Simulation summary

PBEsol gives ordered Sn0.2Si0.8C (space group R3m) (-1.5% uniaxial strain along [11-20]) an effective mass of electrons of 0.38 m0.
LDA predicts that ScB7N8 (space group Cm) (+3% uniaxial strain along [010]) has an effective mass of electrons of 1.06 m0.